When Ga5SbSe2Te7 in P3m1, No. 156 is calculated with r2SCAN+D3(BJ), the volume is 26.7 Å³ per atom.
We ran PBE0@PBE on buetschliite (K2CaC2O6) (-2% biaxial strain in the (10-10) plane) and found that its computed smallest valence-to-conduction band gap at the same k-point is 7.377 eV.
When VNbO4 in I-4m2 (-0.5% biaxial strain in the (001) plane) is calculated with MACE-MPA-0 (machine-learned potential), the volume is 12.9 Å³ per atom.
When BiSb3Te6 in Cm, No. 8 is calculated with PBE+D3(BJ), the a-axis lattice constant is 20.12 Å, the b-axis length is 4.300 Å, the unit-cell parameter c is 7.457 Å, the density is 6.950 g/cm^3, the ⟨dNN⟩ is 3.036 Å and the β angle of the conventional unit cell is 97.05 degrees.